DFT results

intermetallic YRhBi₂ (#129), neutral Rh vacancy, 32-atom cell, from the pure elements by BEEF-vdW (remark: doubtful: it includes the strain energy of another functional's geometry) -> E_form 0.38 eV
strontium tantalum nitride Sr₂TaN₃ (#15), (001) surface plane, 18.7 Å film by PBEsol -> E_vac − E_VBM 4.09 eV
cobalt germanide CoGe (#62), (100) surface plane, 5.4 Å film by PBEsol+SOC -> WF 4.79 eV
indium manganese fluoride InMnF₃ (#12), (100) surface plane, 16.2 Å film by HISS (remark: not the ground state) -> theoretical E_gap 3.52 eV